First-principles data

With r²SCAN+rVV10, we obtain for La2 Te3 Y1 (Immm) a theoretical band gap of 0.00 eV.
Calculations on Au5 Mg4 Sb1 (P4/mmm) with r2SCAN meta-GGA yield a theoretical band gap of 0.00 eV.
With r²SCAN+rVV10, we obtain for Br2 F2 Ta1 (Immm) a theoretical band gap of 2.24 eV.
Calculations on Mg1 Mo1 Ni14 (P4/mmm) with r2SCAN meta-GGA yield a theoretical band gap of 0.00 eV.
With HSE06 hybrid DFT, we obtain for Mo4 O21 Rb6 U2 (P-1) a theoretical band gap of 4.14 eV.
With HSE06 hybrid DFT, we obtain for C₆H₂Cl₃NO₂ (P-1) a theoretical band gap of 3.48 eV.
Calculations on In1 Se2 Y1 (R-3m) with r²SCAN+rVV10 yield a theoretical band gap of 0.87 eV.
Calculations on Cl1 Cs1 Te2 U1 (P2₁/m) with r²SCAN+rVV10 yield a theoretical band gap of 0.61 eV.
With GW (G0W0@r²SCAN), we obtain for Ca2 Mn1 O6 Sb1 (P2₁/m) a theoretical band gap of 1.87 eV.
Calculations on C₇H₁₂Cl₂O (P-1) with HSE06 hybrid DFT yield a theoretical band gap of 5.49 eV.
Calculations on Cu1 F6 K1 Sr1 (P312) with r2SCAN meta-GGA yield a theoretical band gap of 2.31 eV.
With HSE06 hybrid DFT, we obtain for As1 Bi1 Mg2 O6 (Cmcm) a theoretical band gap of 4.85 eV.
Calculations on genthelvite (Zn₄Be₃Si₃O₁₂S) with HSE06 hybrid DFT yield a theoretical band gap of 5.85 eV.
Calculations on Ga4 Hg1 P4 Se1 (R3m) with GW (G0W0@r²SCAN) yield a theoretical band gap of 1.75 eV.
With HSE06 hybrid DFT, we obtain for Br9 Li1 Mn2 Tl3 (P-3m1) a theoretical band gap of 0.00 eV.
With HSE06 hybrid DFT, we obtain for Cu1 Pt1 Sb1 Se3 (P2₁2₁2₁) a theoretical band gap of 1.03 eV.
Calculations on Br7 Na1 Sr3 (Cmcm) with HSE06 hybrid DFT yield a theoretical band gap of 4.98 eV.
Calculations on Y6Ni2Cu (Immm) with r2SCAN meta-GGA yield a theoretical band gap of 0.00 eV.
Calculations on Y2Bi2O7 (P21) with r2SCAN meta-GGA yield a theoretical band gap of 1.63 eV.
Calculations on Br4 Fe1 Mg1 (C2/m) with HSE06 hybrid DFT yield a theoretical band gap of 3.22 eV.
Calculations on Al4 Pt1 Rh1 Sc2 (Amm2) with r2SCAN meta-GGA yield a theoretical band gap of 0.00 eV.
Calculations on Ag2 Ba1 Hf1 S4 (I222) with r²SCAN+rVV10 yield a theoretical band gap of 1.30 eV.
Calculations on Ca4 Ir2 Zn3 (C2/m) with r2SCAN meta-GGA yield a theoretical band gap of 0.00 eV.
With HSE06 hybrid DFT, we obtain for Hf2 Pd4 Sb4 Ti1 (I-42m) a theoretical band gap of 0.82 eV.